Relaxed structures from a DFT study of interstitial Cu at the Ga core of the Lomer edge dislocation in GaAs (F-43m)

They can include metastable forms and reference structures, such as a clean host or a free molecule. Learned potentials proposed many of the starting structures, and made any amorphous part.

The defect in the dipole's cell (As280CuGa280, net moment 1 μB), relaxed in r2SCAN:
561
Lattice="19.9079 -20.1493 -2.0116 19.9108 20.1493 1.9971 0 0 16.0337" pbc="T T T"
Ga 11.853 -1.139 -0.066
Ga 19.935 -18.001 -0.01
As 22.032 -16.56 -0.012
As 18.073 -16.495 -0.009
Ga 24.431 -12.277 -0.007
Ga 20.442 -12.235 -0.008
Ga 16.545 -12.133 -0.009
Ga 12.633 -11.974 -0.009
As 26.519 -10.899 -0.011
As 22.457 -10.803 -0.008
As 10.618 -10.667 -0.009
As 14.637 -10.669 -0.009
As 18.53 -10.743 -0.009
Ga 8.633 -6.674 -0.01
Ga 12.601 -6.666 -0.011
Ga 16.5 -6.548 -0.009
Ga 20.379 -6.471 -0.009
Ga 24.393 -6.469 -0.009
Ga 28.481 -6.392 -0.008
Ga 32.568 -6.393 -0.009
As 10.613 -5.355 -0.011
As 6.725 -5.223 -0.011
As 14.5 -5.206 -0.011
As 18.364 -5.032 -0.007
As 22.331 -5.028 -0.009
As 26.37 -4.98 -0.008
As 34.679 -4.982 -0.012
As 30.524 -4.871 -0.01
Ga 9.342 -1.238 -0.045
Ga 5.397 -0.929 -0.014
Ga 1.496 -0.753 -0.002
Ga 15.733 -0.826 0.003
Ga 19.723 -0.742 -0.006
Ga 23.75 -0.698 -0.007
Ga 37.297 -0.702 -0.016
Ga 27.816 -0.624 -0.01
Ga 33.235 -0.625 -0.012
As 7.601 0.517 0.067
As 19.542 -19.4 1.994
Ga 18.295 -15.082 1.995
Ga 22.252 -15.134 1.994
As 20.329 -13.658 1.994
As 24.34 -13.732 1.995
As 16.475 -13.51 1.995
Ga 22.462 -9.358 1.996
Ga 26.509 -9.405 1.995
Ga 10.619 -9.325 1.995
Ga 14.627 -9.323 1.994
Ga 18.531 -9.348 1.995
As 8.609 -8.01 1.995
As 12.624 -8.004 1.994
As 16.576 -7.919 1.994
As 20.476 -7.894 1.996
As 24.475 -7.932 1.995
As 28.512 -7.89 1.996
Ga 10.625 -4.01 1.98
Ga 6.854 -3.842 1.975
Ga 14.373 -3.821 1.975
Ga 18.178 -3.624 2
Ga 22.148 -3.596 1.996
Ga 26.237 -3.521 1.997
Ga 34.81 -3.524 1.992
Ga 30.524 -3.372 1.995
As 8.81 -2.474 1.991
As 12.416 -2.454 1.954
As 5.087 -2.241 2.026
As 16.13 -2.21 2.005
As 20.065 -2.147 1.998
As 24.074 -2.119 1.997
As 36.975 -2.12 1.99
As 28.228 -2.019 1.994
As 32.821 -2.019 1.993
Ga 13.099 1.907 2.011
Ga 8.177 1.96 2.041
Ga 4.035 2.1 2.008
Ga 17.208 2.099 2
Ga 21.211 2.147 1.997
Ga 25.129 2.212 1.994
Ga 35.929 2.213 1.989
Ga 28.794 2.68 1.993
Ga 32.261 2.679 1.989
As 10.637 3.094 2.02
As 6.221 3.48 2.012
As 15.022 3.474 2.007
As 19.118 3.589 2.001
As 23.074 3.652 1.995
As 26.774 3.937 1.992
As 34.282 3.936 1.989
As 30.528 4.278 1.99
Ga 8.612 7.704 2.001
Ga 12.65 7.726 2.02
Ga 16.722 7.869 2.007
Ga 20.706 7.91 1.997
Ga 24.602 8.013 1.993
Ga 28.515 8.174 1.99
As 10.623 9.231 2.006
As 14.643 9.263 2.011
As 18.693 9.344 2.001
As 22.616 9.404 1.994
As 26.509 9.477 1.99
Ga 24.636 13.586 1.991
Ga 16.746 13.676 2.001
Ga 20.754 13.665 1.996
As 18.807 15.117 1.998
As 22.769 15.1 1.993
Ga 19.94 -17.999 3.998
As 22.035 -16.559 3.997
As 18.075 -16.495 3.999
Ga 24.429 -12.279 4
Ga 20.441 -12.235 3.999
Ga 16.544 -12.133 3.999
Ga 12.632 -11.974 3.999
As 26.512 -10.894 4.001
As 22.455 -10.803 4
As 10.618 -10.666 3.999
As 14.637 -10.668 3.999
As 18.529 -10.742 3.999
Ga 8.639 -6.66 3.993
Ga 12.6 -6.656 3.993
Ga 16.491 -6.541 3.991
Ga 20.378 -6.471 4
Ga 24.394 -6.471 4
Ga 28.481 -6.393 4.002
Ga 32.568 -6.393 4.001
As 10.617 -5.337 3.989
As 6.739 -5.202 3.985
As 14.494 -5.192 3.983
As 18.364 -5.033 4.002
As 22.332 -5.029 4
As 26.37 -4.981 4.001
As 34.68 -4.982 3.997
As 30.525 -4.872 4
Ga 9.413 -1.2 4.01
Ga 11.846 -1.215 3.996
Ga 5.537 -0.81 4.007
Ga 15.703 -0.818 4.008
Ga 1.521 -0.743 4.006
Ga 19.712 -0.741 4.002
Ga 23.745 -0.698 4.001
Ga 37.307 -0.698 3.992
Ga 27.814 -0.623 3.998
Ga 33.239 -0.624 3.996
As 7.742 0.541 4.011
As 13.506 0.535 4.015
As 3.662 0.7 4.008
As 17.575 0.699 4.005
As 21.602 0.748 4.002
As 25.626 0.831 3.999
As 35.43 0.832 3.994
As 29.283 1.342 3.997
As 31.771 1.342 3.993
Ga 10.621 4.63 4.031
Ga 6.398 4.926 4.018
Ga 14.843 4.914 4.012
Ga 18.896 5.011 4.005
Ga 22.852 5.064 3.999
Ga 26.684 5.308 3.996
Ga 34.373 5.308 3.993
Ga 30.529 5.577 3.994
As 8.586 6.206 4.013
As 12.658 6.206 4.015
As 16.806 6.412 4.008
As 20.817 6.488 4.001
As 24.67 6.637 3.997
As 28.521 6.841 3.994
As 32.537 6.842 3.993
Ga 10.618 10.739 4.011
Ga 14.64 10.749 4.014
Ga 18.681 10.785 4.005
Ga 22.611 10.795 3.999
Ga 26.518 10.82 3.994
As 16.671 12.219 4.007
As 20.666 12.248 4.002
As 24.566 12.222 3.995
As 12.631 12.259 4.009
Ga 18.989 16.548 4.002
Ga 22.945 16.501 4.003
As 21.073 17.997 4.002
As 19.541 -19.401 6.001
Ga 18.293 -15.082 6.003
Ga 22.249 -15.133 6
As 20.327 -13.657 6.003
As 24.339 -13.734 6.002
As 16.474 -13.509 6.003
Ga 22.46 -9.357 6.003
Ga 26.509 -9.407 6.008
Ga 10.62 -9.32 6
Ga 14.625 -9.319 6.001
Ga 18.526 -9.344 6
As 8.612 -8.001 5.998
As 12.624 -7.997 5.999
As 16.572 -7.912 5.998
As 20.474 -7.894 6.004
As 24.475 -7.933 6.006
As 28.512 -7.892 6.007
Ga 10.618 -4.014 6
Ga 6.847 -3.853 5.998
Ga 14.392 -3.851 6.002
Ga 18.175 -3.621 6.006
Ga 22.147 -3.596 6.004
Ga 26.236 -3.521 6.005
Ga 34.813 -3.522 6
Ga 30.525 -3.371 6.003
As 8.792 -2.497 5.997
As 12.443 -2.5 5.997
As 5.113 -2.214 6
As 16.124 -2.211 6.009
As 20.063 -2.146 6.006
As 24.072 -2.118 6.005
As 36.979 -2.119 5.996
As 28.228 -2.018 6.002
As 32.823 -2.019 6.001
Ga 8.183 1.926 6.015
Ga 13.067 1.916 6.017
Ga 4.044 2.108 6.011
Ga 17.195 2.102 6.008
Ga 21.204 2.149 6.006
Ga 25.126 2.213 6.003
Ga 35.931 2.214 5.997
Ga 28.794 2.68 6.001
Ga 32.261 2.679 5.997
As 10.62 3.099 6.028
As 6.234 3.472 6.012
As 15.006 3.47 6.013
As 19.11 3.588 6.008
As 23.07 3.651 6.003
As 26.773 3.936 6.001
As 34.282 3.936 5.997
As 30.528 4.277 5.998
Ga 8.603 7.714 6.017
Ga 12.634 7.709 6.021
Ga 16.713 7.862 6.012
Ga 20.703 7.908 6.005
Ga 24.601 8.013 6.001
Ga 28.515 8.174 5.998
As 10.619 9.231 6.016
As 14.631 9.252 6.015
As 18.686 9.339 6.007
As 22.614 9.402 6.002
As 26.508 9.477 5.999
Ga 24.652 13.6 5.991
Ga 16.748 13.678 6.011
Ga 20.759 13.669 6.006
As 18.811 15.118 6.007
As 22.775 15.103 6.008
Ga 19.932 -18.001 8.005
As 22.027 -16.559 8.003
As 18.07 -16.495 8.007
Ga 24.427 -12.276 8.003
Ga 20.438 -12.232 8.005
Ga 16.542 -12.13 8.006
Ga 12.632 -11.971 8.006
As 26.517 -10.903 8.014
As 22.453 -10.802 8.007
As 10.618 -10.662 8.005
As 14.636 -10.665 8.005
As 18.526 -10.738 8.005
Ga 8.637 -6.665 8.005
Ga 12.6 -6.66 8.007
Ga 16.499 -6.55 8.009
Ga 20.378 -6.471 8.008
Ga 24.393 -6.47 8.009
Ga 28.481 -6.392 8.01
Ga 32.569 -6.393 8.008
As 10.616 -5.345 8.006
As 6.729 -5.215 8.001
As 14.503 -5.207 8.01
As 18.364 -5.033 8.01
As 22.331 -5.028 8.008
As 26.37 -4.98 8.009
As 34.68 -4.982 8.004
As 30.525 -4.872 8.007
Ga 9.402 -1.224 8.004
Ga 11.838 -1.224 8.004
Ga 5.535 -0.818 8
Ga 15.698 -0.82 8.012
Ga 1.521 -0.742 8.012
Ga 19.709 -0.741 8.009
Ga 23.744 -0.698 8.009
Ga 37.307 -0.698 8
Ga 27.813 -0.623 8.006
Ga 33.238 -0.624 8.004
As 7.739 0.528 8.003
As 13.498 0.529 8.013
As 3.662 0.696 8.009
As 17.57 0.698 8.01
As 21.6 0.748 8.009
As 25.625 0.83 8.007
As 35.429 0.832 8.001
As 29.282 1.342 8.005
As 31.77 1.342 8.002
Ga 10.615 4.626 8.032
Ga 6.395 4.92 8.011
Ga 14.84 4.91 8.017
Ga 18.893 5.011 8.012
Ga 22.851 5.064 8.007
Ga 26.684 5.308 8.004
Ga 34.372 5.309 8.001
Ga 30.529 5.577 8.002
As 8.582 6.202 8.021
As 12.653 6.199 8.026
As 16.802 6.41 8.015
As 20.816 6.487 8.008
As 24.67 6.637 8.005
As 28.52 6.841 8.002
As 32.536 6.842 8.001
Ga 10.617 10.734 8.022
Ga 14.635 10.74 8.02
Ga 18.679 10.783 8.009
Ga 22.616 10.799 8.002
Ga 26.522 10.826 7.999
As 16.668 12.213 8.014
As 20.665 12.246 8.006
As 24.571 12.229 7.996
As 12.63 12.256 8.018
Ga 22.967 16.526 8.003
Ga 18.995 16.551 8.01
As 21.08 18.002 8.007
As 19.525 -19.403 10.007
Ga 18.29 -15.082 10.01
Ga 22.242 -15.134 10.004
As 20.323 -13.654 10.009
As 24.332 -13.727 10.006
As 16.472 -13.508 10.01
Ga 22.462 -9.359 10.012
Ga 26.508 -9.405 10.014
Ga 10.619 -9.324 10.011
Ga 14.627 -9.322 10.011
Ga 18.53 -9.347 10.013
As 8.61 -8.008 10.008
As 12.624 -8.002 10.011
As 16.576 -7.918 10.014
As 20.475 -7.895 10.013
As 24.475 -7.932 10.013
As 28.513 -7.891 10.014
Ga 10.617 -4.014 10.012
Ga 6.843 -3.856 10.007
Ga 14.387 -3.844 10.016
Ga 18.175 -3.622 10.013
Ga 22.147 -3.596 10.012
Ga 26.236 -3.521 10.012
Ga 34.81 -3.523 10.007
Ga 30.524 -3.371 10.011
As 8.789 -2.498 10.01
As 12.436 -2.49 10.017
As 5.086 -2.242 9.98
As 16.125 -2.211 10.015
As 20.064 -2.147 10.013
As 24.073 -2.119 10.013
As 36.973 -2.12 10.003
As 28.228 -2.018 10.01
As 32.82 -2.019 10.008
Ga 8.154 1.923 9.995
Ga 13.086 1.898 10.023
Ga 4.027 2.099 10.012
Ga 17.201 2.099 10.015
Ga 21.207 2.148 10.014
Ga 25.127 2.212 10.011
Ga 35.927 2.213 10.005
Ga 28.793 2.68 10.009
Ga 32.26 2.679 10.005
As 10.615 3.065 10.025
As 6.216 3.47 10.011
As 15.012 3.467 10.019
As 19.114 3.588 10.015
As 23.072 3.651 10.011
As 26.773 3.937 10.009
As 34.28 3.937 10.005
As 30.527 4.278 10.007
Ga 8.609 7.696 10.032
Ga 12.633 7.697 10.034
Ga 16.717 7.866 10.016
Ga 20.706 7.911 10.01
Ga 24.602 8.015 10.007
Ga 28.516 8.177 10.005
As 10.619 9.223 10.029
As 14.63 9.247 10.026
As 18.689 9.341 10.012
As 22.616 9.405 10.006
As 26.51 9.48 10.003
Ga 24.644 13.592 10.003
Ga 16.748 13.676 10.016
Ga 20.758 13.669 10.007
As 18.81 15.118 10.012
As 22.773 15.103 9.998
As 7.647 0.462 11.943
Ga 19.908 -18.004 12.013
As 21.985 -16.55 12.012
As 18.056 -16.492 12.015
Ga 24.433 -12.279 12.015
Ga 20.442 -12.236 12.016
Ga 16.544 -12.133 12.015
Ga 12.633 -11.974 12.016
As 26.518 -10.899 12.018
As 22.457 -10.805 12.017
As 10.618 -10.666 12.015
As 14.637 -10.668 12.015
As 18.53 -10.743 12.016
Ga 8.634 -6.672 12.013
Ga 12.6 -6.663 12.017
Ga 16.497 -6.547 12.019
Ga 20.378 -6.471 12.016
Ga 24.393 -6.469 12.016
Ga 28.48 -6.392 12.017
Ga 32.568 -6.393 12.016
As 10.613 -5.351 12.014
As 6.725 -5.224 12.006
As 14.499 -5.203 12.022
As 18.364 -5.033 12.017
As 22.331 -5.028 12.016
As 26.37 -4.98 12.017
As 34.679 -4.982 12.012
As 30.524 -4.871 12.015
Ga 9.395 -1.218 12.016
Ga 11.839 -1.197 12.016
Ga 5.464 -0.866 11.976
Ga 1.497 -0.751 12.017
Ga 15.707 -0.818 12.016
Ga 19.716 -0.742 12.017
Ga 23.747 -0.698 12.017
Ga 37.297 -0.701 12.007
Ga 27.815 -0.624 12.014
Ga 33.234 -0.625 12.012
As 13.525 0.535 12.034
As 3.629 0.689 12.011
As 17.584 0.695 12.017
As 21.607 0.746 12.017
As 25.628 0.83 12.014
As 35.422 0.831 12.009
As 29.282 1.343 12.013
As 31.768 1.341 12.01
Ga 10.637 4.563 12.034
Ga 6.387 4.93 11.994
Ga 14.863 4.913 12.02
Ga 18.904 5.012 12.018
Ga 22.856 5.064 12.015
Ga 26.686 5.309 12.012
Ga 34.371 5.309 12.008
Ga 30.529 5.578 12.01
As 8.596 6.172 12.045
As 12.658 6.179 12.044
As 16.816 6.418 12.019
As 20.823 6.491 12.014
As 24.673 6.64 12.011
As 28.521 6.843 12.009
As 32.536 6.844 12.008
Ga 10.618 10.736 12.028
Ga 14.638 10.744 12.025
Ga 18.68 10.783 12.016
Ga 22.611 10.794 12.011
Ga 26.518 10.822 12.009
As 16.669 12.215 12.02
As 20.664 12.247 12.011
As 24.566 12.222 12.007
As 12.631 12.257 12.025
Ga 18.988 16.548 12.016
Ga 22.947 16.507 12
As 21.07 17.996 12.01
As 19.526 -19.402 14.02
Ga 18.293 -15.083 14.02
Ga 22.249 -15.134 14.021
As 20.328 -13.656 14.021
As 24.342 -13.731 14.021
As 16.474 -13.509 14.02
Ga 22.462 -9.359 14.021
Ga 26.508 -9.405 14.021
Ga 10.618 -9.326 14.02
Ga 14.628 -9.324 14.02
Ga 18.531 -9.348 14.02
As 8.608 -8.011 14.018
As 12.624 -8.006 14.019
As 16.576 -7.92 14.021
As 20.476 -7.895 14.021
As 24.475 -7.932 14.021
As 28.513 -7.891 14.021
Ga 10.612 -4.026 14.021
Ga 6.828 -3.878 14.015
Ga 14.387 -3.837 14.027
Ga 18.175 -3.622 14.021
Ga 22.147 -3.596 14.02
Ga 26.237 -3.521 14.021
Ga 34.808 -3.524 14.016
Ga 30.524 -3.372 14.019
As 8.775 -2.516 14.001
As 12.421 -2.491 14.011
As 5.077 -2.257 13.987
As 16.127 -2.208 14.023
As 20.065 -2.147 14.021
As 24.074 -2.119 14.022
As 36.971 -2.121 14.013
As 28.228 -2.018 14.019
As 32.819 -2.019 14.017
Ga 7.696 1.753 13.982
Ga 13.219 1.951 14.035
Ga 3.955 2.092 14.017
Ga 17.254 2.101 14.023
Ga 21.228 2.148 14.022
Ga 25.135 2.212 14.019
Ga 35.918 2.212 14.014
Ga 28.795 2.68 14.018
Ga 32.258 2.679 14.013
As 6.093 3.531 14.023
As 15.115 3.495 14.029
As 19.15 3.594 14.024
As 23.086 3.654 14.019
As 26.777 3.938 14.017
As 34.276 3.938 14.013
As 30.527 4.279 14.015
Ga 8.608 7.703 14.036
Ga 12.642 7.71 14.035
Ga 16.719 7.864 14.026
Ga 20.706 7.909 14.02
Ga 24.601 8.013 14.017
Ga 28.515 8.175 14.014
As 10.621 9.226 14.032
As 14.636 9.254 14.029
As 18.69 9.341 14.022
As 22.615 9.403 14.017
As 26.508 9.478 14.014
Ga 24.638 13.586 14.012
Ga 16.746 13.676 14.024
Ga 20.753 13.664 14.016
As 18.807 15.117 14.02
As 22.767 15.097 14.006
As 10.888 3.052 14.122
Cu 9.828 1.13 15.061
As 13.57 0.549 16.031
As 3.633 0.698 16.033
As 17.597 0.699 16.03
As 21.612 0.747 16.027
As 25.63 0.83 16.024
As 35.423 0.831 16.019
As 29.283 1.342 16.022
As 31.769 1.342 16.018
Ga 14.874 4.919 16.04
Ga 18.909 5.012 16.03
Ga 22.858 5.064 16.024
Ga 26.686 5.309 16.021
Ga 34.372 5.308 16.018
Ga 30.53 5.577 16.019
As 8.614 6.181 16.03
As 16.824 6.421 16.036
As 20.826 6.491 16.026
As 24.674 6.639 16.022
As 28.522 6.842 16.019
As 32.537 6.842 16.018
Ga 10.619 10.738 16.035
Ga 14.638 10.745 16.034
Ga 18.68 10.783 16.027
Ga 22.61 10.794 16.022
Ga 26.517 10.82 16.019
As 16.67 12.216 16.029
As 20.664 12.247 16.023
As 24.565 12.222 16.018
As 12.632 12.259 16.032
Ga 18.984 16.546 16.025
Ga 22.934 16.494 16.013
As 21.066 17.995 16.022
Ga 10.703 4.634 16.072
Ga 6.405 4.93 16.057
As 12.695 6.226 16.053
